Ba₂OHI (space group P1) was studied in r2SCAN50 (remark: doubtful: it includes the strain energy of another functional's geometry), where its relative energy E_rel (reference: C2/m ordering) equals 43.38 meV/atom.
Within PBEsol, Ba2Cu2Cd2Te5 (space group P1) is found to have a relative energy E_rel (reference: C2/m ordering) of 36.95 meV/atom.
Within HSE06, Sc2InGa2N5 (space group P1) (remark: doubtful: it includes the strain energy of another functional's geometry) is found to have a relative energy E_rel (reference: C2/m ordering) of 2.207 meV/atom.
Within rev-vdW-DF2, RuTeCl (space group P1̄) (P1̄ ordered phase, 54% dissimilar pairs) (remark: doubtful: two programs disagree under rev-vdW-DF2) is found to have a relative energy E_rel (reference: C2/m ordering) of -26.55 meV/atom.
Within r2SCAN, PbSnTe2 (space group C2/m) is found to have a relative energy E_rel (reference: C2/m ordering) of 0.445 meV/atom.
HfTiSe4 (space group C2/c) was studied in BEEF-vdW (remark: doubtful: it includes the strain energy of another functional's geometry), where its relative energy E_rel (reference: C2/m ordering) equals -0.869 meV/atom.